The (0001) surface of TaRh₃ (R-3m, No. 166) (film 17.7 angstroms in thickness) was studied in r2SCAN+SOC, where its near-Fermi-level density of states (DOS, window half-width ≈ 0.2 eV) equals 0.768 states/eV per atom.
Within LDA, YRhIn (P-62m, No. 189) is found to have a near-Fermi-level density of states (DOS, window half-width ≈ 0.2 eV) of 0.671 states/eV per atom.
The (100) surface of Ca₂Rh₂Sb (C2/c, No. 15) (film 4.8 angstroms in thickness) was studied in HSE06, where its near-Fermi-level density of states (DOS, window half-width ≈ 0.2 eV) equals 0.420 states/eV per atom.
Within HSE06, the (100) surface of V5Cr (Cmmm) (6.2 Å film) is found to have a near-Fermi-level density of states (DOS, window half-width ≈ 0.2 eV) of 1.183 states/eV per atom.